Computed values

LaSc2MgPt2 (space group P-3m1) by r2SCAN meta-GGA -> heat of formation -0.95 eV atom⁻¹